Computed values

With TM, we obtain for Rh substituting for Zn in Cu2ZnSnS4 (I-42m) (1 in 4) (remark: doubtful: it includes the strain energy of another functional's geometry) a substitutional energy of 2.14 eV.

With PET-OMat-S (machine-learned potential), we obtain for Sc substituting for Hf in Hf2Zr3TiN6 (C2/m) (1 in 6) a substitutional energy of -0.49 eV.

Calculations on the Bi(Ga) defect in α-Ga2O3 (R-3c) (substituted fraction x = 1/16) with r2SCAN+D3(BJ)-ATM yield a substitutional energy of 4.13 eV.

With r2SCAN+D3(BJ)-ATM, we obtain for the Pd(Pt) defect in Ta5VPt2 intermetallic (P-4m2) (substituted fraction x = 1/8) (remark: doubtful: it includes the strain energy of another functional's geometry) a substitutional energy of 1.22 eV.

Calculations on the In(Ta) defect in L12 TaRh3 (Pm-3m) (substituted fraction x = 1/8) with TM (remark: doubtful) yield a substitutional energy of 1.39 eV.

With DFT (PBEsol), we obtain for N substituting for B in Sc2Rh5ZnB2 (P4/mbm) (1 in 8) a substitutional energy of 2.39 eV.

Calculations on the Ge(In) defect in Mg2La3In intermetallic (C2/m) (substituted fraction x = 1/4) with r2SCAN+SOC yield a substitutional energy of -0.41 eV.

Calculations on the Ge(Al) defect in ScNiAl intermetallic (P31m) (substituted fraction x = 1/9) with hybrid DFT (HSE06) yield a substitutional energy of -0.51 eV.

With DFT (r2SCAN), we obtain for the Fe(Pt) defect (next to 2 Ga, 8 Pt and 2 Ti) in TiPt6Ga intermetallic (P4/mmm) (substituted fraction x = 1/24) a substitutional energy of 0.33 eV.

Calculations on the Cu(Co) defect in cobalt tungsten phosphide (CoWP2) (P63/mmc) (substituted fraction x = 1/8) with r2SCAN-L (remark: doubtful: it includes the strain energy of another functional's geometry) yield a substitutional energy of 1.17 eV.

Calculations on Si substituting for As (next to 3 Hf and 3 Mn) in MnHfAs2 (P-3m1) (1 in 16) with PET-OMat-S (machine-learned potential) yield a substitutional energy of 0.72 eV.

Calculations on the Ga(Sn) defect (site 2 of 2) in zirconium niobium tin sulfide (ZrNbSn2S8) (Pm) (substituted fraction x = 1/8) with rev-vdW-DF2 (remark: doubtful: it includes the strain energy of another functional's geometry) yield a substitutional energy of -0.58 eV.

Calculations on the Pb(Ta) defect in 6H-Ba4Ta2O9 (P63/m) (substituted fraction x = 1/4) with r2SCAN+rVV10 yield a substitutional energy of 10.29 eV.

Calculations on Re substituting for Li in Li2O (Fm-3m) (1 in 32) with MACE-MPA-0+D3(BJ) (machine-learned potential) yield a substitutional energy of 7.24 eV.

Calculations on the Ni(Pt) defect (next to 2 Ga and 10 Pt) in Pt8Ga intermetallic (I4/mmm) (substituted fraction x = 1/24) with DFT (r2SCAN) yield a substitutional energy of -0.35 eV.

With r2SCAN+rVV10, we obtain for the Ga(Sn) defect in SnGe2Si9 (Cm) (substituted fraction x = 1/4) a substitutional energy of -0.05 eV.

Calculations on the Te(P) defect (site 2 of 4) in Ga3Al4P4As3 (R3m) (substituted fraction x = 1/12) with DFT (PBEsol) yield a substitutional energy of 1.25 eV.

With hybrid DFT (HSE06), we obtain for Hg substituting for Tl in NaTl2AlF6 (Fm-3m) (1 in 8) a substitutional energy of 2.42 eV.

Calculations on the P(N) defect (site 2 of 3) in Nb6CN5 (P-6m2) (substituted fraction x = 1/20) with r2SCAN+rVV10 yield a substitutional energy of 3.01 eV.

With DFT (r2SCAN), we obtain for the Y(Pt) defect in Cu3Au-type TiPt3 (substituted fraction x = 1/24) a substitutional energy of 1.22 eV.

Calculations on Cd substituting for Ga (2-fold site) in ScNiGa4 (P21/m) (1 in 16) with DFT (PBEsol) yield a substitutional energy of 0.62 eV.

Calculations on the P(S) defect in Y5Se5S2 (C2/m) (substituted fraction x = 1/6) with PET-OMat-S (machine-learned potential) yield a substitutional energy of 1.46 eV.

Calculations on the C(N) defect (site 2 of 4) in yttrium scandium nitride (YScN2) (P2/m) (substituted fraction x = 1/12) with optB88-vdW (remark: doubtful: it includes the strain energy of another functional's geometry) yield a substitutional energy of 3.88 eV.

Calculations on the Ag(Sb) defect (site 2 of 2) in GeSb2Te4 (R3m) (substituted fraction x = 1/8) with mBEEF (remark: doubtful: it includes the strain energy of another functional's geometry) yield a substitutional energy of 0.45 eV.